Calculated properties

rev-vdW-DF2 run on SiHBr2_ads → SiBr2_ads + H_ads on silicon-terminated TiSi2(111) with the C54 structure finished: d(Si–H) at the transition state for the bond being cleaved = 2.33 Å, transition-state imaginary-mode wavenumber with immobile slab atoms, sign dropped = 36 1/cm, q_Bader(ads) at the TS = -0.81 e, ZPE correction to Ea,fwd = -0.05 eV
rev-vdW-DF2 run on SiHN(CH3)2_ad → SiN(CH3)2_ad + H_ad on PtSi (011) (Si-terminated, axes b < a < c) finished: d(Si–H) at the transition state for the bond being cleaved = 2.37 Å, transition-state imaginary-mode wavenumber with immobile slab atoms, sign dropped = 118 1/cm, q_Bader(ads) at the TS = -0.44 e, ZPE correction to Ea,fwd = -0.06 eV